We ran r2SCAN+U+rVV10 on Cs2MnF5 (Cmc21) (remark: the magnetic order is undecided) and found that its largest atomic moment is 3.27 μB, its magnetisation is 0.28 T and its lead of parallel spins over the best other order is 0.0 meV per magnetic atom.
When Fe5Co4Ga (P4/mmm, no. 123) is calculated with r²SCAN, the largest atomic moment is 3.09 μB, the magnetisation is 0.00 T, the size of the spin polarisation at Fermi level is 0.0 % and the lead of parallel spins over the best other order is -12 meV per magnetic atom.
When CoBe (Pm-3m, no. 221) is calculated with r²SCAN, the largest atomic moment is 0.51 μB, the magnetisation is 0.31 T, the size of the spin polarisation at Fermi level is 64 % and the lead of parallel spins over the best other order is 7.3 meV per magnetic atom.
When GdRu3B2 (P6/mmm, no. 191) is calculated with r²SCAN, the largest atomic moment is 7.12 μB, the magnetisation is 0.96 T, the size of the spin polarisation at Fermi level is 18 % and the lead of parallel spins over the best other order is 17 meV per magnetic atom.
When FeCo3B (Cmcm, no. 63) is calculated with GGA-PBE, the largest atomic moment is 2.60 μB, the magnetisation is 1.40 T, the size of the spin polarisation at Fermi level is 50 % and the lead of parallel spins over the best other order is 62 meV per magnetic atom. When FeCo3B (phase not stated) is measured, the saturation magnetisation is 1.14 T (298 K).
When NaGdTiO4 (Pnma, no. 62) is calculated with r2SCAN+U (remark: the magnetic order is undecided), the largest atomic moment is 6.85 μB, the magnetisation is 0.00 T and the lead of parallel spins over the best other order is 0.0 meV per magnetic atom.
We ran r²SCAN on Ti3Fe8Al (P3m1) and found that its largest atomic moment is 2.50 μB, its magnetisation is 1.05 T and its size of the spin polarisation at Fermi level is 2 %.
When YFe4Al8 (I4/mmm) is calculated with GGA-PBE, the largest atomic moment is 1.45 μB, the magnetisation is 0.00 T, the size of the spin polarisation at Fermi level is 0.0 % and the lead of parallel spins over the best other order is -3 meV per magnetic atom.